DFT results

- free-standing (01-11) film of 6 cation layers cut from hexagonal (P-3m1) La2O3, indexed on a 3.9 × 3.9 × 6.1 Å cell, 2×1 cell, with 5 H2O taken up on each face per 55 Å² cell: r2SCAN+rVV10 (remark: not checked against measurements) diagonal component of the surface stress tensor along the 7.86 Å cell edge (tension positive) 0.87 N/m, surface stress in the in-plane direction orthogonal to the 7.86 Å edge of the surface cell (positive values tensile) -0.83 N/m, magnitude of the surface stress f_xy (x along the 7.86 Å cell edge) 0.16 N/m